Relaxed structures from a DFT study of Cu on Ga's site at the threading screw (c-type) dislocation in GaN (P63mc)

They can include metastable forms and reference structures, such as a clean host or a free molecule. Learned potentials proposed many of the starting structures, and made any amorphous part.

The defect in the dipole's cell (CuGa335N336, charge +2, net moment 2 μB), relaxed in r2SCAN:
672
Lattice="17.5781 -19.2567 2.5678 20.6375 19.2567 -2.5087 0 0 10.3674" pbc="T T T"
N 15.375 13.296 -1.378
N 16.966 10.534 -1.334
N 23.312 10.558 -1.306
N 24.888 13.33 -1.291
N 20.137 10.551 -1.242
N 18.536 13.316 -1.179
N 21.713 13.324 -1.156
N 23.281 16.094 -0.983
Ga 13.756 8.695 -0.913
Ga 26.523 8.728 -0.896
N 20.101 16.087 -0.934
Ga 15.347 11.447 -0.792
Ga 15.357 5.95 -0.66
Ga 24.94 5.973 -0.69
Ga 16.948 8.701 -0.683
Ga 23.335 8.721 -0.673
Ga 24.921 11.475 -0.735
Ga 20.141 8.715 -0.601
Ga 18.534 11.46 -0.614
Ga 21.728 11.468 -0.596
Ga 16.927 14.208 -0.557
Ga 18.554 5.961 -0.515
Ga 21.748 5.971 -0.522
Ga 20.118 14.213 -0.451
Ga 23.311 14.22 -0.505
Ga 23.356 3.231 -0.361
Ga 16.971 3.213 -0.335
Ga 20.165 3.22 -0.29
N 4.25 3.231 -0.237
Ga 18.505 16.958 -0.221
Ga 21.69 16.964 -0.213
Ga 12.217 0.476 -0.001
Ga 15.401 0.47 -0.021
Ga 18.591 0.47 -0.008
Ga 21.781 0.478 -0.004
N 32.817 3.245 0.02
N 7.497 3.22 0.077
Ga 2.626 2.285 0.245
N 9.304 0.32 0.28
Ga 23.398 -2.269 0.374
Ga 5.823 2.279 0.37
Ga 34.454 2.28 0.408
N 28.27 -3.2 0.507
Ga 13.835 -2.282 0.466
N 9.051 5.944 0.512
N 31.234 5.983 0.472
Ga 26.596 -2.274 0.629
N 29.586 3.25 0.634
Ga 31.265 2.32 0.706
N 10.62 8.697 0.701
N 29.655 8.74 0.728
Ga 24.983 -5.028 0.782
N 8.954 -3.147 0.772
N 10.733 3.211 0.822
N 7.426 -5.922 0.916
Ga 12.248 -5.031 0.894
Ga 10.651 -2.27 0.903
Ga 9.049 2.394 0.882
Ga 7.392 5.031 0.884
Ga 32.879 5.046 0.856
N 28.065 5.978 0.918
N 12.225 5.941 0.976
N 13.796 8.693 1.043
Ga 10.649 -7.769 1.132
Ga 26.565 -7.795 1.084
N 26.485 8.737 1.059
Ga 28.151 -5.027 1.202
N 31.383 -3.19 1.165
Ga 8.984 7.777 1.155
N 15.389 11.441 1.162
N 24.895 11.5 1.22
N 5.807 -3.163 1.32
N 26.528 3.159 1.315
Ga 29.714 5.054 1.31
N 15.381 5.92 1.297
N 24.917 5.948 1.264
N 16.969 8.688 1.272
N 23.319 8.719 1.28
N 18.551 11.467 1.341
Ga 9.061 -4.991 1.356
N 13.807 3.141 1.433
Ga 10.584 5.034 1.397
N 18.563 5.931 1.44
N 21.743 5.943 1.433
N 20.143 8.706 1.353
N 21.723 11.481 1.357
N 16.966 14.23 1.398
N 23.3 14.255 1.45
Ga 7.474 -7.771 1.492
Ga 29.739 -7.804 1.454
N 34.504 -3.167 1.541
Ga 12.167 7.787 1.54
Ga 28.113 7.815 1.537
N 20.128 14.239 1.503
Ga 29.757 -2.233 1.553
N 28.372 0.349 1.618
N 16.984 3.165 1.622
N 23.357 3.174 1.595
Ga 31.324 -5.053 1.702
N 7.171 -0.377 1.69
N 20.17 3.175 1.666
Ga 13.757 10.531 1.653
Ga 26.518 10.571 1.71
N 18.529 16.996 1.733
N 21.698 17.003 1.741
Ga 5.867 -5.035 1.785
N 4.16 -0.393 1.818
Ga 28.169 2.301 1.812
Ga 26.543 5.053 1.797
Ga 15.354 7.783 1.84
Ga 24.934 7.808 1.837
Ga 7.391 -2.274 1.894
N 1.013 -0.409 1.866
N 32.878 -0.383 1.918
N 36.054 -0.408 1.942
N 15.415 0.4 1.937
N 18.6 0.417 1.948
N 25.01 0.4 1.913
Ga 13.762 5.034 1.868
Ga 16.951 10.526 1.897
Ga 23.331 10.559 1.923
Ga 15.364 13.253 1.854
Ga 24.919 13.319 1.937
N 29.611 -0.297 2.048
N 12.248 0.319 1.962
N 21.795 0.42 1.953
Ga 18.55 7.79 1.994
Ga 21.743 7.802 1.994
Ga 20.138 10.547 1.988
Ga 12.231 2.253 2.051
Ga 16.961 5.042 2.092
Ga 23.35 5.055 2.069
Ga 18.534 13.289 2.051
Ga 21.724 13.302 2.073
Ga 4.234 -2.284 2.198
N 20.214 -2.327 2.25
Ga 32.896 -2.304 2.187
N 2.617 2.348 2.2
Ga 20.157 5.049 2.152
Ga 23.306 16.056 2.245
N 15.392 -16.025 2.32
N 18.606 -16.025 2.262
N 17.017 -2.333 2.266
N 23.42 -2.329 2.331
Ga 8.779 0.357 2.31
Ga 15.393 2.294 2.31
Ga 24.962 2.306 2.255
N 5.809 2.37 2.32
Ga 20.112 16.042 2.294
N 13.832 -2.347 2.42
Ga 18.578 2.3 2.385
Ga 21.767 2.306 2.379
N 34.436 2.341 2.368
N 17.001 -13.287 2.507
N 20.212 -13.289 2.516
N 18.614 -5.069 2.475
N 21.813 -5.066 2.526
N 18.609 -10.548 2.605
N 17.01 -7.808 2.623
N 20.213 -7.808 2.612
N 15.415 -5.072 2.573
N 26.652 -2.354 2.599
Ga 2.589 0.459 2.602
Ga 5.7 0.468 2.605
N 13.795 -13.277 2.655
N 23.426 -13.298 2.7
N 21.816 -10.551 2.685
N 15.404 -10.544 2.681
N 25.01 -5.059 2.736
Ga 13.86 -0.451 2.743
Ga 17.015 -0.451 2.688
Ga 26.566 -0.454 2.726
Ga 20.194 -0.447 2.688
Ga 23.382 -0.439 2.709
Ga 34.48 0.442 2.724
Ga 31.379 0.547 2.711
Ga 37.645 0.453 2.683
N 31.229 2.428 2.677
Ga 17.009 -16.972 2.816
N 13.809 -7.803 2.787
N 23.413 -7.807 2.754
N 12.222 -5.07 2.848
N 7.433 5.036 2.838
N 32.849 5.086 2.811
N 25.015 -10.558 2.92
N 12.201 -10.526 2.904
N 10.665 -2.359 2.873
N 8.979 2.225 2.853
N 26.6 -7.808 3.04
Ga 18.618 -3.201 2.967
Ga 21.802 -3.194 3.004
Ga 4.197 3.208 2.989
Ga 15.418 -14.22 3.132
Ga 18.605 -14.221 3.067
N 10.607 -7.761 3.09
Ga 15.445 -3.205 3.054
Ga 10.808 -0.496 3.079
N 9.032 7.759 3.114
Ga 21.79 -14.224 3.156
Ga 17.015 -11.467 3.237
Ga 20.2 -11.468 3.241
Ga 17.026 -5.958 3.194
Ga 20.207 -5.954 3.175
N 28.198 -5.077 3.158
Ga 24.993 -3.182 3.181
Ga 32.882 3.214 3.248
Ga 15.429 -8.712 3.335
Ga 18.612 -8.712 3.252
Ga 21.795 -8.712 3.321
Ga 23.387 -5.95 3.306
N 9.007 -4.975 3.318
Ga 12.295 -3.223 3.341
Ga 7.374 3.162 3.295
N 29.637 5.04 3.27
Ga 13.83 -11.458 3.386
Ga 23.382 -11.472 3.406
N 29.785 -7.807 3.411
N 7.43 -7.746 3.449
Ga 13.849 -5.963 3.372
N 10.632 4.97 3.361
Ga 24.971 -8.719 3.54
N 29.921 -2.492 3.501
N 12.207 7.753 3.498
N 28.068 7.8 3.493
Ga 12.238 -8.695 3.563
Ga 26.552 -5.965 3.611
N 13.788 10.529 3.609
Ga 10.652 -11.45 3.676
Ga 10.65 -5.928 3.719
N 31.408 -5.089 3.654
N 5.838 -4.974 3.743
Ga 28.192 -3.256 3.717
Ga 8.98 5.923 3.738
Ga 31.294 5.958 3.698
N 26.484 10.568 3.666
N 27.969 2.255 3.762
N 13.803 4.989 3.826
N 26.47 5.038 3.753
N 15.38 7.765 3.796
N 24.898 7.8 3.792
N 15.365 13.309 3.808
Ga 9.061 -8.687 3.894
Ga 28.148 -8.721 3.875
N 7.42 -2.158 3.854
Ga 29.655 3.218 3.871
N 18.555 7.781 3.947
N 21.727 7.794 3.947
Ga 10.572 8.695 3.928
N 16.961 10.54 3.851
N 20.133 10.556 3.942
N 23.309 10.563 3.878
N 24.886 13.331 3.893
Ga 29.745 -5.983 4.047
Ga 9.06 -3.159 3.985
N 12.257 2.189 3.999
Ga 10.609 3.166 4.046
N 16.975 5.012 4.046
N 23.314 5.035 4.023
Ga 29.702 8.726 3.955
N 18.529 13.323 4.007
N 21.709 13.328 4.028
Ga 7.471 -5.926 4.143
N 32.963 -2.267 4.138
Ga 29.718 -0.708 4.106
N 20.148 5.025 4.106
Ga 28.11 5.979 4.146
N 4.242 -2.232 4.154
N 24.885 2.276 4.208
Ga 12.166 5.939 4.204
N 23.277 16.096 4.202
N 15.393 2.249 4.264
N 18.569 2.264 4.339
N 21.738 2.272 4.333
Ga 13.754 8.699 4.271
Ga 26.52 8.731 4.288
N 20.094 16.091 4.251
Ga 31.378 -3.313 4.43
Ga 15.342 11.455 4.392
Ga 24.919 11.477 4.449
Ga 5.88 -3.176 4.547
N 5.832 0.534 4.535
Ga 26.508 3.258 4.543
Ga 15.356 5.954 4.524
Ga 24.927 5.987 4.494
Ga 16.945 8.706 4.501
Ga 23.33 8.727 4.51
N 16.978 -0.487 4.643
N 20.163 -0.483 4.642
N 2.63 0.499 4.555
N 37.653 0.49 4.638
Ga 20.137 8.719 4.583
Ga 18.53 11.465 4.571
Ga 21.725 11.471 4.588
Ga 16.918 14.218 4.628
N 13.765 -0.497 4.699
N 23.319 -0.481 4.663
N 26.393 -0.478 4.691
N 31.277 0.407 4.68
N 34.467 0.478 4.679
Ga 13.766 3.209 4.661
Ga 18.55 5.965 4.669
Ga 21.739 5.978 4.662
Ga 20.114 14.216 4.734
Ga 23.309 14.222 4.679
N 17 -16.918 4.773
Ga 34.508 -3.228 4.769
Ga 27.985 0.531 4.813
Ga 16.967 3.215 4.849
Ga 23.332 3.243 4.821
N 18.599 -3.225 4.922
Ga 7.471 -0.404 4.934
N 4.244 3.236 4.946
Ga 20.154 3.225 4.894
N 18.603 -14.177 5.021
N 15.388 -3.225 5.01
N 21.803 -3.226 4.959
N 10.425 -0.35 5.038
Ga 18.495 16.962 4.965
Ga 21.686 16.966 4.971
N 15.402 -14.179 5.087
N 21.803 -14.174 5.109
N 17.003 -5.963 5.148
N 20.211 -5.966 5.129
N 25.008 -3.226 5.138
Ga 1.039 -0.462 5.096
Ga 4.236 -0.453 5.056
Ga 32.865 -0.502 5.126
N 17.005 -11.441 5.19
N 20.209 -11.442 5.194
N 18.609 -8.704 5.205
Ga 36.068 -0.476 5.172
Ga 12.198 0.483 5.206
Ga 15.389 0.471 5.167
Ga 18.573 0.471 5.176
Ga 21.741 0.482 5.181
Ga 24.872 0.517 5.154
N 32.81 3.212 5.205
N 13.804 -11.437 5.34
N 15.403 -8.7 5.289
N 21.814 -8.711 5.275
N 13.792 -5.954 5.328
N 23.416 -5.97 5.263
N 12.156 -3.195 5.303
N 7.489 3.223 5.259
N 23.414 -11.462 5.361
N 9.238 0.416 5.405
Ga 2.623 2.287 5.428
Ga 15.415 -16.056 5.545
Ga 18.597 -16.05 5.49
N 12.197 -8.694 5.519
N 25.014 -8.726 5.496
Ga 17.008 -2.282 5.495
Ga 20.194 -2.28 5.477
N 10.607 -11.454 5.632
N 26.612 -5.966 5.569
Ga 23.375 -2.269 5.553
Ga 5.814 2.286 5.558
Ga 34.458 2.264 5.589
Ga 17.011 -13.3 5.736
Ga 20.193 -13.298 5.745
N 10.585 -5.929 5.677
Ga 18.61 -5.035 5.705
N 28.231 -3.182 5.674
Ga 13.823 -2.28 5.651
N 9.053 5.942 5.696
N 31.234 5.97 5.654
Ga 18.607 -10.545 5.835
N 28.195 -8.733 5.832
Ga 20.203 -7.791 5.842
Ga 15.426 -5.035 5.803
Ga 21.794 -5.034 5.755
Ga 26.544 -2.259 5.784
Ga 31.271 2.225 5.85
N 29.599 3.203 5.818
Ga 13.835 -13.292 5.884
Ga 23.379 -13.313 5.925
Ga 15.425 -10.542 5.911
Ga 21.793 -10.55 5.914
N 9.017 -8.693 5.85
Ga 17.018 -7.789 5.854
N 10.62 8.698 5.884
N 29.656 8.733 5.911
Ga 13.832 -7.787 6.017
Ga 23.386 -7.794 5.983
N 29.78 -5.957 6.003
Ga 24.97 -5.03 5.965
N 8.938 -3.143 5.96
N 10.736 3.21 6.018
Ga 32.874 5.023 6.039
Ga 24.977 -10.561 6.148
Ga 12.24 -10.537 6.132
N 7.422 -5.921 6.099
Ga 12.24 -5.024 6.078
Ga 10.629 -2.265 6.117
Ga 9.041 2.394 6.076
Ga 7.39 5.033 6.068
N 28.072 5.963 6.101
N 12.226 5.942 6.16
N 13.795 8.698 6.226
N 26.487 8.731 6.243
Ga 10.648 -7.768 6.317
Ga 26.562 -7.795 6.268
Ga 8.985 7.777 6.339
N 15.382 11.456 6.346
Ga 28.134 -5.017 6.379
N 31.343 -3.156 6.371
N 24.895 11.496 6.404
Ga 9.056 -4.991 6.541
N 5.804 -3.162 6.505
N 26.522 3.161 6.505
Ga 29.722 5.031 6.483
N 15.379 5.92 6.481
N 24.917 5.948 6.45
N 16.966 8.693 6.456
N 20.141 8.709 6.537
N 23.318 8.718 6.465
N 18.546 11.474 6.524
N 21.721 11.482 6.541
Ga 29.735 -7.797 6.637
N 13.805 3.136 6.622
Ga 10.586 5.034 6.588
N 18.561 5.933 6.624
N 21.741 5.944 6.617
N 16.954 14.245 6.582
N 23.298 14.254 6.634
Ga 7.472 -7.77 6.676
N 34.487 -3.154 6.73
Ga 29.685 -2.242 6.74
Ga 12.167 7.788 6.725
Ga 28.117 7.806 6.718
N 20.123 14.243 6.687
N 16.982 3.164 6.807
N 23.352 3.176 6.779
Ga 13.755 10.536 6.837
Ga 31.31 -5.039 6.881
N 7.159 -0.375 6.869
N 28.284 0.351 6.859
N 20.168 3.176 6.851
Ga 26.518 10.565 6.893
N 18.517 17.003 6.918
N 21.695 17.003 6.926
Ga 5.865 -5.034 6.968
N 4.155 -0.391 7.006
N 29.514 -0.243 7.027
Ga 28.171 2.311 6.976
Ga 26.544 5.053 6.982
Ga 15.352 7.784 7.024
Ga 24.934 7.807 7.022
Ga 15.351 13.27 7.038
Ga 7.383 -2.26 7.082
N 1.005 -0.407 7.052
N 36.034 -0.404 7.131
N 32.803 -0.348 7.112
N 15.412 0.395 7.123
N 18.596 0.417 7.133
N 21.786 0.422 7.14
N 24.988 0.408 7.12
Ga 13.761 5.031 7.053
Ga 16.946 10.533 7.08
Ga 23.329 10.558 7.107
Ga 24.917 13.316 7.12
N 12.236 0.29 7.154
Ga 12.235 2.227 7.243
Ga 18.548 7.792 7.178
Ga 21.741 7.804 7.178
Ga 20.135 10.55 7.172
Ga 18.526 13.296 7.234
Ga 16.96 5.042 7.276
Ga 20.155 5.05 7.337
Ga 23.348 5.056 7.253
Ga 21.72 13.303 7.257
N 18.604 -16.025 7.445
Ga 4.232 -2.282 7.381
N 20.208 -2.326 7.433
Ga 32.875 -2.274 7.369
N 2.614 2.349 7.384
Ga 24.958 2.313 7.444
Ga 23.304 16.056 7.428
N 15.391 -16.029 7.502
N 17.016 -2.335 7.45
N 23.405 -2.327 7.512
Ga 8.798 0.346 7.504
Ga 15.393 2.289 7.495
N 34.437 2.346 7.547
N 5.802 2.371 7.507
Ga 20.105 16.046 7.478
N 13.833 -2.36 7.602
Ga 18.577 2.3 7.57
Ga 21.766 2.307 7.564
N 16.999 -13.29 7.69
N 20.21 -13.288 7.699
N 18.613 -5.07 7.659
N 21.81 -5.066 7.71
N 13.79 -13.289 7.841
N 18.608 -10.55 7.788
N 17.01 -7.811 7.807
N 20.212 -7.809 7.796
N 15.417 -5.077 7.756
N 26.612 -2.356 7.761
Ga 2.585 0.461 7.786
Ga 5.706 0.468 7.788
N 31.229 2.405 7.84
N 23.425 -13.296 7.881
N 15.403 -10.55 7.865
N 21.815 -10.552 7.868
N 23.412 -7.808 7.938
N 25.002 -5.06 7.921
Ga 13.849 -0.462 7.923
Ga 17.013 -0.453 7.872
Ga 26.545 -0.466 7.906
Ga 20.191 -0.447 7.874
Ga 23.373 -0.439 7.897
Ga 34.443 0.449 7.897
Ga 37.634 0.455 7.867
Ga 17.009 -16.974 7.999
N 13.812 -7.813 7.97
N 12.229 -5.09 8.03
Ga 31.265 0.53 7.982
N 8.963 2.261 8.04
N 7.422 5.052 8.022
N 32.846 5.079 7.993
N 25.016 -10.559 8.104
N 12.2 -10.534 8.088
N 10.679 -2.423 8.072
N 26.599 -7.807 8.223
Ga 15.447 -3.21 8.237
Ga 18.616 -3.202 8.15
Ga 21.796 -3.195 8.187
Ga 4.194 3.21 8.173
Ga 15.416 -14.225 8.316
Ga 18.603 -14.221 8.25
Ga 21.788 -14.221 8.34
N 10.607 -7.769 8.274
N 28.185 -5.063 8.337
Ga 10.715 -0.54 8.275
N 9.032 7.761 8.297
Ga 17.015 -11.47 8.421
Ga 20.199 -11.467 8.425
Ga 18.612 -8.714 8.436
Ga 17.027 -5.961 8.378
Ga 20.205 -5.955 8.358
Ga 24.976 -3.184 8.362
Ga 32.876 3.203 8.423
N 29.645 5.041 8.442
Ga 15.43 -8.718 8.519
Ga 21.794 -8.712 8.505
Ga 23.382 -5.953 8.491
N 9.005 -4.995 8.5
Ga 12.307 -3.245 8.533
Ga 7.37 3.177 8.469
N 10.63 4.972 8.547
Ga 13.828 -11.466 8.569
Ga 23.382 -11.472 8.59
N 7.429 -7.754 8.633
N 29.781 -7.798 8.594
Ga 13.854 -5.974 8.555
Ga 12.239 -8.701 8.746
Ga 24.971 -8.719 8.724
N 29.808 -2.401 8.676
N 12.207 7.75 8.683
N 28.071 7.796 8.675
Ga 26.547 -5.965 8.793
N 31.386 -5.058 8.831
N 13.792 10.523 8.792
N 26.486 10.565 8.849
Ga 10.653 -11.459 8.859
Ga 10.654 -5.936 8.9
N 5.837 -4.982 8.927
Ga 28.141 -3.24 8.907
N 28.049 2.205 8.941
N 26.492 5.013 8.938
Ga 8.977 5.925 8.919
Ga 31.298 5.96 8.881
N 7.423 -2.182 9.04
Ga 29.696 3.229 9.047
N 13.803 4.986 9.009
N 15.382 7.762 8.979
N 24.905 7.789 8.977
Ga 9.061 -8.693 9.077
Ga 28.148 -8.719 9.058
N 18.559 7.777 9.131
N 21.732 7.788 9.131
Ga 10.573 8.693 9.112
Ga 29.703 8.725 9.138
Ga 29.732 -5.972 9.229
Ga 9.071 -3.18 9.159
N 12.245 2.18 9.188
Ga 10.57 3.147 9.191
N 16.977 5.01 9.23
N 23.325 5.025 9.207
Ga 7.469 -5.934 9.327
N 4.243 -2.236 9.337
N 32.934 -2.228 9.322
N 20.154 5.021 9.29
Ga 28.119 5.976 9.331
N 15.395 2.248 9.448
N 24.922 2.266 9.394
Ga 12.163 5.934 9.387
N 18.577 2.263 9.524
N 21.757 2.268 9.517
Ga 31.334 -3.282 9.59
Cu 30.093 -0.832 9.589
Ga 5.878 -3.186 9.728
N 2.635 0.498 9.739
N 5.859 0.52 9.726
Ga 26.552 3.23 9.728
N 16.993 -0.487 9.828
N 20.191 -0.481 9.829
N 37.65 0.492 9.821
Ga 13.761 3.206 9.84
N 13.784 -0.504 9.882
N 23.386 -0.479 9.851
N 26.582 -0.466 9.858
N 34.452 0.498 9.854
N 16.997 -16.917 9.956
Ga 34.487 -3.211 9.952
Ga 28.171 0.551 10.026
N 31.235 0.565 9.996
N 18.609 -3.224 10.106
N 21.821 -3.22 10.145
Ga 7.504 -0.439 10.097
N 18.602 -14.177 10.205
N 15.399 -3.227 10.194
Ga 4.245 -0.456 10.235
N 15.402 -14.18 10.271
N 21.8 -14.172 10.293
N 17.008 -5.964 10.332
N 20.216 -5.963 10.313
N 25.042 -3.213 10.327
Ga 1.039 -0.461 10.278
Ga 32.856 -0.461 10.33
N 10.498 -0.428 10.264
Ga 24.972 0.5 10.32
N 17.005 -11.442 10.374
N 20.208 -11.441 10.378
N 18.61 -8.703 10.389
N 23.424 -5.965 10.448
Ga 36.058 -0.467 10.351
N 23.411 -11.456 10.544
N 13.804 -11.439 10.523
N 15.405 -8.702 10.473
N 21.816 -8.707 10.459
N 13.799 -5.96 10.512
N 12.18 -3.212 10.495
Ga 15.413 -16.056 10.729
Ga 18.595 -16.05 10.673
N 12.199 -8.695 10.702
N 25.015 -8.724 10.68
Ga 17.017 -2.282 10.679
Ga 20.206 -2.279 10.661
N 10.609 -11.454 10.815
N 26.622 -5.968 10.752
Ga 17.011 -13.3 10.92
Ga 20.191 -13.297 10.929
N 10.59 -5.932 10.86
Ga 18.614 -5.034 10.889
Ga 21.801 -5.031 10.94
Ga 18.607 -10.544 11.019
N 9.018 -8.694 11.034
N 28.198 -8.735 11.016
Ga 17.02 -7.789 11.037
Ga 20.205 -7.788 11.026
Ga 15.43 -5.036 10.986
Ga 13.833 -13.296 11.066
Ga 23.373 -13.305 11.109
Ga 15.425 -10.543 11.094
Ga 21.792 -10.546 11.098
Ga 13.835 -7.789 11.2
Ga 23.389 -7.791 11.167
N 29.792 -5.968 11.186
Ga 24.976 -10.559 11.331
Ga 12.241 -10.537 11.315
